First-principles data

gas-phase dissociative electron attachment e⁻ + RuCpMe(CO) → RuMe(CO)⁻ + Cp | PBE0-D3(BJ)//ωB97X-D3(BJ) (remark: not checked against measurements; a ground state's spin is unsure) | thermodynamic threshold (T = 0 K) 2.48 eV
dissociative electron attachment to gas-phase RuO3F2 yielding F⁻ and RuO3F | CCSD(T)//ωB97X-D3(BJ) (remark: not checked against measurements; some of this molecule's thresholds have a large triples correction) | thermodynamic threshold (T = 0 K) -1.59 eV
appearance of Fe⁺ from gas-phase FeH under electron impact (co-products: H + 2 e⁻) | B2GP-PLYP-D3(BJ)//ωB97X-D3(BJ) (remark: not checked against measurements; spin-contaminated; a ground state's spin is unsure) | thermodynamic threshold (T = 0 K) 9.31 eV
neutral loss of CHF2 on electron ionization of gas-phase CF3CH2CHF2 (giving rearranged CF3CH2⁺ + 2e⁻), parent molecule: 1,1,1,3,3-pentafluoropropane | PBE0-D3(BJ)//ωB97X-D3(BJ) | thermodynamic threshold (T = 0 K) 12.82 eV
gas-phase ion-pair formation e⁻ + SiH2MeCl → SiHMeCl⁺ + H⁻ + e⁻ | r2SCAN-D4//ωB97X-D3(BJ) (remark: not checked against measurements) | thermodynamic threshold (T = 0 K) 10.41 eV
gas-phase dissociative ionization e⁻ + Ta(NEt)Cl3 → Ta(NEt)Cl2⁺ + Cl + 2 e⁻ | PBE0-D3(BJ)//ωB97X-D3(BJ) (remark: not checked against measurements) | thermodynamic threshold (T = 0 K) 12.60 eV
gas-phase dissociative ionization e⁻ + As(OEt) → As⁺ + OEt + 2 e⁻ | B2GP-PLYP-D3(BJ)//ωB97X-D3(BJ) (remark: not checked against measurements; an atom's spin-orbit lowering may be too small; a structure keeps a stray imaginary mode) | thermodynamic threshold (T = 0 K) 12.42 eV
polar dissociation of an isolated IrHCl molecule to IrCl⁺ and H⁻ by electron impact | B2GP-PLYP-D3(BJ)//ωB97X-D3(BJ) (remark: not checked against measurements) | thermodynamic threshold (T = 0 K) 11.40 eV
gas-phase dissociative ionization e⁻ + BH(OEt) → BH⁺ + OEt + 2 e⁻ | B2GP-PLYP-D3(BJ)//ωB97X-D3(BJ) (remark: not checked against measurements; a structure keeps a stray imaginary mode) | thermodynamic threshold (T = 0 K) 14.72 eV
polar dissociation of an isolated CF3NF2 molecule to NF2CF2⁺ and F⁻ by electron impact, parent molecule: pentafluoromethylamine | B2GP-PLYP-D3(BJ)//ωB97X-D3(BJ) (remark: not checked against measurements) | thermodynamic threshold (T = 0 K) 10.65 eV
dissociative electron capture by CHF=CF in the gas phase to give C2HF⁻ and atomic fluorine, parent molecule: 1,2-difluorovinyl radical | PBE0-D3(BJ)//ωB97X-D3(BJ) (remark: not checked against measurements) | thermodynamic threshold (T = 0 K) 2.74 eV
the gas-phase ion-pair formation e⁻ + GaH2Me → GaH2⁺ + CH3⁻ + e⁻ | ωB97M-V//ωB97X-D3(BJ) (remark: not checked against measurements) | thermodynamic threshold (T = 0 K) 10.13 eV
gas-phase dissociative ionization e⁻ + RhCp(PF3) → RhCp⁺ + PF3 + 2 e⁻ | PBE0-D3(BJ)//ωB97X-D3(BJ) (remark: not checked against measurements; a ground state's spin is unsure) | thermodynamic threshold (T = 0 K) 8.47 eV
gas-phase dissociative ionization e⁻ + RhMe2 → RhMe⁺ + CH3 + 2 e⁻ | PBE0-D3(BJ)//ωB97X-D3(BJ) (remark: not checked against measurements) | thermodynamic threshold (T = 0 K) 10.21 eV
SnBr3⁺ + Br + 2e⁻ channel in electron ionization of gaseous SnBr4 | B2GP-PLYP-D3(BJ)//ωB97X-D3(BJ) (remark: not checked against measurements) | thermodynamic threshold (T = 0 K) 11.15 eV
C(OH)⁺ + O + 2e⁻ channel in electron ionization of gaseous HOCO, parent molecule: hydroxyformyl radical | CCSD(T)//ωB97X-D3(BJ) (remark: not checked against measurements) | thermodynamic threshold (T = 0 K) 14.45 eV
the gas-phase dissociative electron attachment e⁻ + SiMeI2 → SiMeI⁻ + I | PBE0-D3(BJ)//ωB97X-D3(BJ) (remark: not checked against measurements) | thermodynamic threshold (T = 0 K) 0.89 eV
gas-phase dissociative electron attachment e⁻ + AlH2(NEtMe) → AlH2 + NEtMe⁻ | PBE0-D3(BJ)//ωB97X-D3(BJ) (remark: not checked against measurements) | thermodynamic threshold (T = 0 K) 3.31 eV
gas-phase dissociative ionization e⁻ + RhCp(NCMe) → Rh(NCMe) + Cp⁺ + 2 e⁻, NCMe: acetonitrile | PBE0-D3(BJ)//ωB97X-D3(BJ) (remark: not checked against measurements) | thermodynamic threshold (T = 0 K) 11.28 eV
gas-phase dissociative electron attachment e⁻ + SiCpCl2 → SiCl2 + Cp⁻ | B2GP-PLYP-D3(BJ)//ωB97X-D3(BJ) (remark: not checked against measurements) | thermodynamic threshold (T = 0 K) -0.46 eV
gas-phase dissociative ionization e⁻ + InCl(NMe3) → InCl + NMe3⁺ + 2 e⁻ | PBE0-D3(BJ)//ωB97X-D3(BJ) (remark: not checked against measurements) | thermodynamic threshold (T = 0 K) 8.15 eV
dissociative electron capture by CF2=CH in the gas phase to give C2HF⁻ and atomic fluorine, parent molecule: 2,2-difluorovinyl radical | r2SCAN-D4//ωB97X-D3(BJ) (remark: not checked against measurements) | thermodynamic threshold (T = 0 K) 3.08 eV
process BeCl2(g) + e⁻ → BeCl(g) + Cl⁺(g) + 2e⁻ | B2GP-PLYP-D3(BJ)//ωB97X-D3(BJ) (remark: not checked against measurements) | thermodynamic threshold (T = 0 K) 18.33 eV
the gas-phase dissociative electron attachment e⁻ + SnMe3(OAc) → SnMe3⁻ + OAc | ωB97M-V//ωB97X-D3(BJ) (remark: not checked against measurements) | thermodynamic threshold (T = 0 K) 2.66 eV
gas-phase dissociative ionization e⁻ + InCl(OtBu) → InCl + OtBu⁺ (rearranged) + 2 e⁻ | PBE0-D3(BJ)//ωB97X-D3(BJ) (remark: not checked against measurements) | thermodynamic threshold (T = 0 K) 7.03 eV
gas-phase electron-impact dissociative ionization HfH3(SH) + e⁻ → SH⁺ + HfH3 + 2e⁻ | B2GP-PLYP-D3(BJ)//ωB97X-D3(BJ) (remark: not checked against measurements) | thermodynamic threshold (T = 0 K) 14.66 eV
gas-phase ion-pair formation e⁻ + BCl2(NEt2) → BCl(NEt2)⁺ + Cl⁻ + e⁻ | B2GP-PLYP-D3(BJ)//ωB97X-D3(BJ) (remark: not checked against measurements) | thermodynamic threshold (T = 0 K) 7.67 eV
the gas-phase dissociative electron attachment e⁻ + InF3(OMe2) → InF2(OMe2) + F⁻ | ωB97M-V//ωB97X-D3(BJ) (remark: not checked against measurements) | thermodynamic threshold (T = 0 K) 1.38 eV
gas-phase ion-pair formation e⁻ + Si(vinyl)3 → Si(vinyl)2⁺ + C2H3⁻ + e⁻ | r2SCAN-D4//ωB97X-D3(BJ) (remark: not checked against measurements) | thermodynamic threshold (T = 0 K) 10.10 eV
gas-phase ion-pair formation e⁻ + Sn(vinyl) → Sn⁺ + C2H3⁻ + e⁻ | r2SCAN-D4//ωB97X-D3(BJ) (remark: not checked against measurements) | thermodynamic threshold (T = 0 K) 9.29 eV
the gas-phase ion-pair formation e⁻ + RuBr(CO)3 → RuBr(CO)2⁻ + CO⁺ + e⁻ | B2GP-PLYP-D3(BJ)//ωB97X-D3(BJ) (remark: not checked against measurements) | thermodynamic threshold (T = 0 K) 12.17 eV
the gas-phase ion-pair formation e⁻ + c-C2H4O → C2H3O⁺ (SMILES [CH]1CO1) + H⁻ + e⁻, parent molecule: ethylene oxide | B2GP-PLYP-D3(BJ)//ωB97X-D3(BJ) (remark: not checked against measurements) | thermodynamic threshold (T = 0 K) 11.34 eV